β-phase Si3N4 (0001) surface functionalized with NH2 at 6.0 groups/nm² and NH at 6.0 groups/nm², etch step (*N)2GeF2 + HF(g) + H2O(g) → (*N)GeF3···*NH + H2O(g) (HF adding across the Ge-N back bond, with H2O as the proton's relay; once the site has reacted with 1 HF; Ge in place of the reacting Si atom; the site also has a dative bond to *NH2), supercell cross-section 1.50 nm² | RPBE//r2SCAN+rVV10 (remark: not checked against measurements) | co-adsorption energy of both molecules before reaction (negative if bound) -0.74 eV
reaction Rh(acac)(cod)* + O* → Rh(cyclo[CH2CH2CHCHCH2CHCHCH])(acac)* + OH* on Rh(211) precovered with 7.9 O per nm², 1.78 nm² cell, acac: acetylacetonate, cod: 1,5-cyclooctadiene | RPBE//rev-vdW-DF2 (remark: the layer rearranges into a higher form than its reference, and a lower one may exist; the clean surface was searched harder than the layer; it binds differently on the clean surface; the clean surface's cell may differ in width) | energy of the transition state less that on the clean surface, both relative to the gas 1.73 eV
the reaction CH3I* → CH3* + I* on Mo/Si-terminated tetragonal MoSi2(110) | rev-vdW-DF2 (remark: not checked against measurements) | reaction energy (each species adsorbed separately) -0.97 eV
polar orthorhombic (Pca21) Hf0.5Zr0.5O2 with Pr on 18.8% of the cation sites and compensating vacancies on 4.69% of the O sites, stress-free, one quasi-random Hf13Zr13Pr6O61 cell | r2SCAN+rVV10 (remark: the polar phase is strongly distorted) | mean Bader charge of Pr 2.22 e | mean Bader charge of Hf 2.72 e | mean Bader charge of Zr 2.68 e | mean Bader charge of O -1.37 e
α-quartz SiO2(0001) (bare, siloxane-bridged surface, no silanols), etch step (*O)3SiF + HF(g) → (*O)2SiF2 + *OH (HF breaking the Si-O back bond; once the site has reacted with 1 HF), supercell cross-section 1.44 nm² | transition-state theory on rev-vdW-DF2//r2SCAN+rVV10 (remark: r2SCAN+rVV10 missed its lab check on barriers) | log10 of the rate of crossing the barrier in s⁻¹ (from the gas at 1 Torr, per free site, 25 °C) -10.9 | log10 of the rate of crossing the barrier in s⁻¹ (from the gas at 1 Torr, per free site, 250 °C) -5.2 | log10 of the rate of crossing the barrier in s⁻¹ (from the gas at 1 Torr, per free site, 600 °C) -2.1 | log10 of the rate constant of crossing the barrier in s⁻¹ (from the adsorbed state, 25 °C) -5.7 | log10 of the rate constant of crossing the barrier in s⁻¹ (from the adsorbed state, 250 °C) 1.7 | log10 of the rate constant of crossing the barrier in s⁻¹ (from the adsorbed state, 600 °C) 5.6
Ge(100)-(2×1) slab with one OH at the same end of every dimer in a row and one H at the opposite end, surface Ge atom (bonded to 3 Ge, and to Cl of the adsorbate; 1.7 Å below the adsorbate-free surface's top heavy atom) beside reacted ZrCl4 (split into Cl3HOZr (with OH from the slab, on O) and Cl (on Ge)), adsorbate coverage of 0.78 per nm² | PBEsol ΔSCF on r2SCAN+rVV10 geometries (remark: its lab check passed, but had no case like this; a 3p hole stands in for the 3d one; other products may be lower) | core-level Ge 3d5/2 binding energy (from the vacuum level of the adsorbate-free surface, calibrated to one measured line) 34.44 eV | core-level Ge 3d5/2 binding-energy shift (relative to the substrate's own line) 0.57 eV
oxygen vacancy near the a-SiO2/β-Ga2O3(-201) interface, 3.1 Å into the amorphous SiO2 from interface 2, at a site bonded to 2 Si, Fermi level at the VBM of β-Ga2O3, against O2 molecules | HISS (remark: one site in one model; not converged with the cell's size; not checked against measurements) | formation energy (charge +1) 3.47 eV
bilayer of MoSiGeN4 (N-Ge-N-Mo-N-Si-N from the bottom) on WSi2N4 sliding from AbBcBbA BaAcAaB to AbBcBbA CbBaBbC stacking, stacking sequence read from the bottom up, capital letters denote anions, lattice-matched by strain | LDA (remark: not checked against measurements) | peak interlayer shear stress (out of AbBcBbA BaAcAaB stacking) 1134 MPa
zinc blende gallium antimonide (space group F-43m), Nb replacing Ga (NbGa) | DD-RSH-CAM (remark: an unsure finite-size correction) | zero phonon line (hole capture at charge -1) 0.75 eV | relaxation energy (hole capture at charge -1) 0.36 eV | emission peak if radiative (hole capture at charge -1) 0.39 eV
a free-standing (100) film of 5 cation layers cut from antipolar orthorhombic (Pbca) HfO2, indexed on a 10.0 × 5.2 × 5.0 Å cell, bare | HSE06 on r2SCAN+rVV10 geometries (remark: not checked against measurements; it may have no barrier to the lower form; only metastable) | surface energy (mean of both faces) 2.00 J/m² | energy relative to the bulk monoclinic (P21/c) phase 714.2 meV per cation | magnitude of the difference between its faces' vacuum levels 0.26 eV
SiH3CH3 on Si-terminated Mo3Si(110) with a preadsorbed CO density of 3.0 × 10¹⁴ cm⁻², cell cross-section 1.35 nm^2 | RPBE//rev-vdW-DF2 (remark: the same calculation in rev-vdW-DF2 missed its lab check on clean surfaces) | adsorption energy (negative if bound) -0.70 eV | change in adsorption energy from the clean surface (positive if weaker) 0.05 eV
rhombohedral perovskite lanthanum aluminate, H-vacancy pair (H(i)–V(O)), charge +1, atom: Al with 5 O at 1.83 to 1.88 Å, 2.0 Å from the defect | HSE06 ΔSCF on r2SCAN geometries (remark: such values missed their lab check, which had only other elements; the H fills the vacancy) | core-level Al 2p binding-energy shift (relative to the perfect crystal) 0.19 eV
breaking of the Si-N bond in a cluster model of SiCN, SiF3-N(CH3)SiH3, on reaction with OH⁻ in the aqueous phase, with 3 extra explicit water molecules and 1 M etchant, via an associative route | r2SCAN-D4/SMD//B3LYP-D4 (remark: this method missed its lab check) | Gibbs energy of the product complex relative to the separated reactants (25 °C) -98.7 kJ/mol
amorphous oxide with a metal composition of In:Ga:Zn = 1:2:1, Zn atom (bonded to 5 O; 3.45 Å from the defect) at interstitial H (charge -1; as H on metal; nearest metals Ga at 1.5 Å, Ga at 2.6 Å, Ga at 2.8 Å, Ga at 3.4 Å and Zn at 3.4 Å) | r²SCAN (remark: not checked against measurements; a learned potential made the glass; usually not the lowest form at this charge; includes a lasting rearrangement of the glass; without the cell's charged background, about 0.2 eV higher per unit of positive charge; with the core hole its sign may differ) | initial-state Zn 1s binding-energy shift (relative to its element's mean in the defect-free film) -0.15 eV | initial-state Zn 1s binding-energy shift (relative to the same atom without the defect) -0.37 eV
diamond (carbon), C-Ge pair (C(i)–Ge(C)), charge +1, spin 1/2, about C1 symmetry, nucleus: C with 4 C at 1.52 to 1.56 Å, 2.28 Å from the atom with the most spin | HSE06 | principal ¹³C hyperfine value (smallest in size) 22.3 MHz | principal ¹³C hyperfine value (middle in size) 23.0 MHz | principal ¹³C hyperfine value (largest in size) 31.5 MHz | core-polarization part of the isotropic ¹³C hyperfine coupling -2.10 MHz
grain boundary diffusion of F along the Σ7 (321)[-111] symmetric tilt boundary in fcc Ir | RPBE (remark: the same calculation in r2SCAN missed its lab check) | energy of the substitutional F above the most stable state of F there 0.00 eV | energy of the pair of substitutional F and a vacancy on Ir sites above the most stable state of F there 0.28 eV | energy of the interstitial F above the most stable state of F there 1.27 eV